Computed values

Task: estimate the DFT (PBEsol) result for AlB5P5As (Pm).
Answer: heat of formation -0.2 eV per atom

Q: What does HSE06+D3(BJ) give for VHfS₄ (P6̄m2)?
A: The heat of formation is -1.3 eV per atom.

Q: What does MS-PBEl give for Lu₂BiTe (R3̄m)?
A: The heat of formation is -0.9 eV per atom.

Q: What does SevenNet-0 (machine-learned potential) give for CaLaCu₂As₂ (P3̄m1)?
A: The heat of formation is -0.9 eV per atom.

Q: What does r2SCAN meta-GGA give for Zn₃WN₄ (I4̄2m)?
A: The heat of formation is -0.4 eV per atom.

Task: estimate the SCAN+rVV10 result for ordered ReS₀.₇₅Se₁.₂₅ (P3m1).
Answer: heat of formation -0.1 eV per atom

Q: What does DFT (PBEsol) give for Cd₂BeS₂Te (I4̄m2)?
A: The heat of formation is -0.5 eV per atom.

Q: What does DFT (PBEsol) give for keutschite (AgCu₂AsS₄)?
A: The heat of formation is -0.2 eV per atom.

Task: estimate the HSE06 hybrid DFT result for BeZn₅Se₆ (P3m1).
Answer: heat of formation -0.8 eV per atom

Q: What does PET-MAD-S 1.6 (machine-learned potential) give for In₅PAs₂Sb₂ (C2/m)?
A: The heat of formation is -0.1 eV per atom.

Q: What does DFT-LDA give for InGaSeTe (P3m1)?
A: The heat of formation is -0.4 eV per atom.

Q: What does HSE06 hybrid DFT give for La₄Y₂SnSiC₂ (I4/mmm)?
A: The heat of formation is -0.5 eV per atom.

Q: What does PET-OMAD-S (machine-learned potential) give for Sc₂WB₆ (P6/mmm)?
A: The heat of formation is -0.8 eV per atom.

Q: What does TM give for HfNbTi₂C₄ (Cmmm)?
A: The heat of formation is -0.9 eV per atom.

Task: estimate the r2SCAN meta-GGA result for YHgNS (R3̄m) (remark: doubtful: it includes the strain energy of another functional's geometry).
Answer: heat of formation -0.6 eV per atom

Q: What does r2SCAN meta-GGA give for ScCo₂Pb (Fm3̄m)?
A: The heat of formation is -0.1 eV per atom.

Q: What does HSE06 hybrid DFT give for YSc₂In₃Te₆ (C2/m)?
A: The heat of formation is -1.1 eV per atom.

Q: What does DFT (PBEsol) give for Cs₃Cu₃As₂ (R3̄m)?
A: The heat of formation is -0.3 eV per atom.

Task: estimate the r2SCAN meta-GGA result for In2PBi (I-42d).
Answer: heat of formation -0.2 eV per atom

Q: What does HSE06 hybrid DFT give for Ba2SrLa3Ca6 (I4mm)?
A: The heat of formation is 0.1 eV per atom.

Task: estimate the DFT-LDA result for BaSrSe₂O₆ (R3̄).
Answer: heat of formation -2.0 eV per atom

Q: What does N12 give for CuInSe₂ (copper indium diselenide) (P4̄m2)?
A: The heat of formation is -0.4 eV per atom.
When CuInSe2 (I-42d) is measured, the formation enthalpy is -200 kJ/mol.

Q: What does DFT-LDA give for ZrNbMoPd (F-43m)?
A: The heat of formation is -0.2 eV per atom.

Q: What does PET-OMAD-S (machine-learned potential) give for Ag₂HgSiTe₄ (I4̄2m)?
A: The heat of formation is 0.0 eV per atom.

Q: What does rVV10 give for ScCl3 (R-3)?
A: The heat of formation is -2.4 eV per atom.
In experiments on ScCl3 (R-3), the formation enthalpy is -922 kJ/mol (298 K).

Task: estimate the DFT (PBEsol) result for Li₄Sr₃SnGeN₆ (Cm).
Answer: heat of formation -0.6 eV per atom

Task: estimate the rev-vdW-DF2 result for BiAsO4 (I41/a).
Answer: heat of formation -1.5 eV per atom
Experiment gives BiAsO4 (phase not stated) a formation enthalpy of -795.21 kJ/mol (298.15 K).

Q: What does MS-PBEl give for BaZnIn₃ (I4mm)?
A: The heat of formation is -0.4 eV per atom.

Task: estimate the DFT-LDA result for NaTlSe₂S (Cm).
Answer: heat of formation -0.4 eV per atom

Q: What does DFT (PBEsol) give for Pd₂CuZn₆ (P6̄2m)?
A: The heat of formation is -0.3 eV per atom.

Task: estimate the r2SCAN meta-GGA result for Ti₄NbCu₃ (P4/mmm) (remark: doubtful).
Answer: heat of formation 0.0 eV per atom

Q: What does DFT (PBEsol) give for CrCoPt₂ (P4/mmm) (remark: doubtful)?
A: The heat of formation is -0.2 eV per atom.